orthorhombic yttrium monosilicide (Cmcm), Si-rich by 0.2 at.% by RPBE + transition-state theory with r²SCAN vibrations (remark: the same calculation in r2SCAN missed its lab check on diffusion in compounds; a lower path may exist) -> Arrhenius activation energy at 300 °C of the net-transport (not tracer) diffusivity of whole formula units (along c) 2.48 eV, log10 of the net-transport (not tracer) diffusivity of whole formula units in cm²/s at 100 °C (along c) -35.9, log10 of the net-transport (not tracer) diffusivity of whole formula units in cm²/s at 300 °C (along c) -24.2, log10 of the net-transport (not tracer) diffusivity of whole formula units in cm²/s at 400 °C (along c) -21.0
cubic OsAl (Pm-3m), Os-rich by 0.2 at.% by r²SCAN + transition-state theory with r²SCAN vibrations (remark: this method missed its lab check on diffusion in compounds; a lower path may exist; uses lower magnetic states in which it wasn't relaxed) -> Arrhenius activation energy at 300 °C of the net-transport (not tracer) diffusivity of whole formula units 4.47 eV, log10 of the net-transport (not tracer) diffusivity of whole formula units in cm²/s at 100 °C -65.2, log10 of the net-transport (not tracer) diffusivity of whole formula units in cm²/s at 300 °C -42.6, log10 of the net-transport (not tracer) diffusivity of whole formula units in cm²/s at 400 °C -37.0, prefactor of the net-transport (not tracer) diffusivity of whole formula units 0.0005 cm²/s, activation volume of the net-transport (not tracer) diffusivity of whole formula units 0.96 atomic volumes
TiSi2 (Fddd), stoichiometric crystal, with a the shortest axis and c the longest by RPBE + transition-state theory with r²SCAN vibrations (remark: the same calculation in r2SCAN missed its lab check on diffusion in compounds; leaves out a mechanism that could be faster; a lower path may exist) -> Arrhenius activation energy at 300 °C of the net-transport (not tracer) diffusivity of whole formula units (along c) 4.72 eV, log10 of the net-transport (not tracer) diffusivity of whole formula units in cm²/s at 100 °C (along c) -61.9, log10 of the net-transport (not tracer) diffusivity of whole formula units in cm²/s at 300 °C (along c) -39.7, log10 of the net-transport (not tracer) diffusivity of whole formula units in cm²/s at 400 °C (along c) -33.6
orthorhombic nickel monosilicide (Pnma), Ni-rich by 0.2 at.% by r²SCAN + transition-state theory with r²SCAN vibrations (remark: this method missed its lab check on diffusion in compounds; a lower path may exist) -> Arrhenius activation energy at 300 °C of the net-transport (not tracer) diffusivity of whole formula units (along a) 2.14 eV, log10 of the net-transport (not tracer) diffusivity of whole formula units in cm²/s at 100 °C (along a) -32.6, log10 of the net-transport (not tracer) diffusivity of whole formula units in cm²/s at 300 °C (along a) -22.6, log10 of the net-transport (not tracer) diffusivity of whole formula units in cm²/s at 400 °C (along a) -19.8, prefactor of the net-transport (not tracer) diffusivity of whole formula units (along a) 0.0002 cm²/s, activation volume of the net-transport (not tracer) diffusivity of whole formula units (along a) 0.97 atomic volumes